According to HISS, Ti3VMn4 in P4/mmm (remark: doubtful: the average over energy may be far from the value at the Fermi level itself, and can even change the other way) has a density of states within about 0.4 eV of the Fermi level of 0.920 states/eV per atom. According to vdW-DF-C09, a film, in (010) orientation, of Ge3O4 (with a thickness of about 12 Å) has an ionization energy of 5.95 eV. According to OFR2, neutral Ag_Te (next to 5 Ag and 1 Bi) in Ag3BiTe4 in C2/m (24-atom simulation cell, with respect to the elemental phases) (remark: doubtful: it includes the strain energy of another functional's geometry) has a formation energy of 1.25 eV. At the DFT (PBEsol) level, Al2NP in Cm (remark: without LO-TO splitting) shows a highest zone-center phonon frequency of 635 cm-1. According to DFT (r2SCAN), a neutral Hf vacancy in HfTi2Ge2 in P4/mbm (30-atom cell) has a density of states within about 0.4 eV of the Fermi level of 0.684 states/eV per atom. At the r²SCAN+D3(BJ)-ATM level, neutral Va_Nb (site 2 of 2) in TaNbP2 in C2 (36-atom simulation cell, with respect to the elemental phases) (remark: doubtful) shows a formation energy of 4.88 eV. According to hybrid DFT (HSE06), the (11-20) surface of Ga4NP3 in P3m1 (3.7 Å film) has an ionization energy of 6.29 eV. According to SevenNet-0 (machine-learned potential), Cd substituting for Ag (site 1 of 3) in Ag2Cu in P-3m1 (1 in 24) has a substitution energy of -0.17 eV. According to DFT (LDA), the (100) facet of AgSnBi in I4mm (d_slab = 6.7 Å) has a surface energy of 0.56 J/m2. According to vdW-DF2, Cl_O (6-fold site) in orthorhombic La2CuO4 (site fraction 1/16) has a density of states within about 0.4 eV of the Fermi level of 0.137 states/eV per atom. According to SevenNet-l3i5 (machine-learned potential), Bi_S (next to 2 Co, 1 Cr and 1 Mg) in MgCoCrS4 in Imma (site fraction 1/16) has a substitution energy of 1.56 eV. At the hybrid DFT (HSE06) level, the (100) facet of TaNi2Al5 in I4/mmm (d_slab = 3.9 Å) shows a work function of 4.37 eV. According to MACE-MPA-0 (machine-learned potential), Cu_Ir in Ca3Ir4Si4 in I-42m (site fraction 1/12) has a substitution energy of 1.41 eV. At the hybrid DFT (HSE06) level, a film, in (110) orientation, of Sn3AsTe2 (thickness: approx. 12 Å, indexing: ordered cell, substitution: Hf for outermost Sn) shows an ionization energy of 3.88 eV. At the DFT (LDA) level, TaMoS3Se in Cm shows a density of states within about 0.2 eV of the Fermi level of 0.507 states/eV per atom. At the HSEsol level, the (10-10) facet of CoAlF6 in R-3 (d_slab = 7.2 Å) shows a largest spin moment on one atom of 3.317 μB. At the DFT (r2SCAN) level, the (001) surface of HfZr2C3 in I4/mmm (13.9 Å film) shows a mean distance to the nearest neighbour of 2.289 Å, a distance between the film's outermost nuclei of 11.65 Å and a shortest distance between two atoms of 2.234 Å. At the hybrid DFT (HSE06) level, N_O (site 2 of 8) in SiO2 in C2/m (site fraction 1/24) shows a lattice constant a of 10.43 Å, a lattice constant b of 15.10 Å, a lattice constant c of 9.007 Å, a mean distance from the doped site to its 2 nearest neighbours of 1.694 Å and a change in volume per atom of 0.918 %. According to DFT (LDA), the (110) facet of RbKBrI in P4/mmm (d_slab = 13.8 Å) (remark: doubtful: it includes the strain energy of another functional's geometry) has a surface energy of 0.15 J/m2. At the DFT (PBEsol) level, HfZr2Zn3 in P4/mmm shows a density of states within about 0.2 eV of the Fermi level of 0.243 states/eV per atom. At the DFT (r2SCAN) level, the (100) surface of ScAlGe in P4/nmm (15.4 Å film) shows a density of states within about 0.2 eV of the Fermi level of 0.520 states/eV per atom. According to DFT (r2SCAN), the (010) facet of SrAu2SnS4 in I222 (d_slab = 15.2 Å) has a mean distance to the nearest neighbour of 2.420 Å, a distance between the film's outermost nuclei of 14.60 Å and a shortest distance between two atoms of 2.314 Å. At the MACE-MPA-0 (machine-learned potential) level, Hf4Ag3AuCu16 in P-43m shows a bulk modulus of 136 GPa. At the DFT (LDA) level, the (110) facet of B19 WIr (d_slab = 10.5 Å) shows a work function of 4.90 eV. According to PET-MAD-S 1.6 (machine-learned potential), Zr6PdSe2 in P-62m (remark: without LO-TO splitting) has a highest zone-center phonon frequency of 214 cm-1. At the DFT (PBEsol) level, the (0001) facet of HoOF in R-3m (d_slab = 6.3 Å) shows an electron affinity of 4.80 eV. At the DFT (PBEsol) level, Ba2CaNBi in P4/mmm shows a volume of 29.7 Å³/atom. According to hybrid DFT (HSE06), W6Mo3Cr3C2N10 in Cm has a density of states within about 0.4 eV of the Fermi level of 0.346 states/eV per atom. According to r²SCAN+SOC, a neutral P-on-Sb antisite in In3PSb2 in P-3m1 (24-atom cell) has a density of states within about 0.4 eV of the Fermi level of 0.423 states/eV per atom. At the HSE12s level, the (100) facet of CaCo2BP in I4mm (d_slab = 5.4 Å) shows a calculated band gap of 0.00 eV. According to hybrid DFT (HSE06), neutral Va_Al (site 2 of 4) in Ti2TaAl9 in Fmmm (36-atom simulation cell, with respect to the elemental phases) (remark: doubtful: it includes the strain energy of another functional's geometry) has a formation energy of 2.91 eV. At the DFT (r2SCAN) level, Bi_Sn in Ti2Sn in P63/mmc (site fraction 1/12) shows a lattice constant a of 4.741 Å, a lattice constant c of 5.622 Å, a mean distance from the doped site to its 11 nearest neighbours of 2.962 Å and a change in volume per atom of 0.515 %.